Calculated properties

## monoanion [Co(C6H4O2)(OH)(H2O)]⁻ in water solution, distorted tetrahedral, quartet, ligand bound by 2 phenolic O; ligand, in any protonation state: catecholate
B3LYP-D4/C-PCM with no outer waters results
O-H bond distance (most positive H): 0.972 Å
zero-point energy correction: 321.2 kJ mol⁻¹
CN of Co: 4

## neutral complex [Ni(C5H7NO4)(H2O)3] in water, octahedral, triplet, ligand bound by 1 amine N and 2 carboxyl O; ligand, in any protonation state: L-glutamate
B3LYP-D4/C-PCM with no outer waters results
O-H bond distance (most positive H): 0.971 Å
zero-point energy correction: 535.5 kJ mol⁻¹
CN of Ni: 6

## aqueous [Ru(NH3)3(H2O)3]²⁺, octahedral, singlet
B3LYP-D4/C-PCM with no outer waters results
O-H bond distance (most positive H): 0.971 Å
zero-point energy correction: 504.2 kJ mol⁻¹
CN of Ru: 6

## neutral complex [WF5(H2O)] in water, octahedral, S = 1/2
B3LYP-D4/C-PCM with no outer waters results
O-H bond distance (most positive H): 0.976 Å
zero-point energy correction: 91.4 kJ mol⁻¹
CN of W: 6

## neutral complex [Mn(C2O4)(H2O)4] in water, octahedral, sextet, ligand bound by 2 carboxyl O; ligand, in any protonation state: oxalate
B3LYP-D4/C-PCM with no outer waters results
O-H bond distance (most positive H): 0.971 Å
zero-point energy correction: 316.5 kJ mol⁻¹
CN of Mn: 6

## aqueous [WO2F2(OH)2]²⁻, distorted octahedral, singlet
B3LYP-D4/C-PCM with no outer waters results
O-H bond distance (most positive H): 0.969 Å
zero-point energy correction: 93.6 kJ mol⁻¹
CN of W: 6

## [Co(C4H4NO2)(H2O)5]+ (solvent: water), octahedral, quartet, ligand bound by 1 amide N; ligand, in any protonation state: succinimidate
B3LYP-D4/C-PCM with no outer waters results
O-H bond distance (most positive H): 0.971 Å
zero-point energy correction: 535.2 kJ mol⁻¹
CN of Co: 6

## aqueous [MoOF4(OH)]⁻, octahedral, singlet
B3LYP-D4/C-PCM with no outer waters results
O-H bond distance (most positive H): 0.975 Å
zero-point energy correction: 64.4 kJ mol⁻¹
CN of Mo: 6

## [InF(H2O)5]2+ in water, octahedral, S = 0
B3LYP-D4/C-PCM with no outer waters results
O-H bond distance (most positive H): 0.974 Å
zero-point energy correction: 327.0 kJ mol⁻¹
CN of In: 6

## neutral complex [WO(HO2)(H2O2)(O2)(OH)] in water, roughly pentagonal bipyramidal, singlet, ligand bound by 3 O and 2 OH, protonated at O and coordinated O ×2; ligand, in any protonation state: peroxide
B3LYP-D4/C-PCM with no outer waters results
O-H bond distance (most positive H): 0.977 Å
zero-point energy correction: 180.2 kJ mol⁻¹
CN of W: 7

## [Ag(C2H8N2)(H2O)2]+ (solvent: water), roughly tetrahedral, singlet, ligand bound by 2 amine N; ligand, in any protonation state: ethylenediamine
B3LYP-D4/C-PCM with no outer waters results
O-H bond distance (most positive H): 0.971 Å
zero-point energy correction: 418.6 kJ mol⁻¹
CN of Ag: 4

## [Fe(SO3)(H2O)5]+ (solvent: water), octahedral, sextet, ligand bound by 1 O; ligand, in any protonation state: sulfite
B3LYP-D4/C-PCM with no outer waters results
O-H bond distance (most positive H): 0.973 Å
zero-point energy correction: 355.9 kJ mol⁻¹
CN of Fe: 6